{"compound": "Ca2PdGa6 intermetallic", "space_group": "P-3m1", "method": "r²SCAN", "optical absorption per unit volume of a small spherical particle in water between 400 and 700 nm [μm²/μm³]": 16, "optical absorption per unit volume of a small spherical particle in water between 700 and 1350 nm [μm²/μm³]": 3.3}
{"compound": "SrAu9Zn2 intermetallic", "space_group": "I41/amd", "method": "r²SCAN", "optical absorption per unit volume of a small spherical particle in water between 400 and 700 nm [μm²/μm³]": 32, "optical absorption per unit volume of a small spherical particle in water between 700 and 1350 nm [μm²/μm³]": 2.1}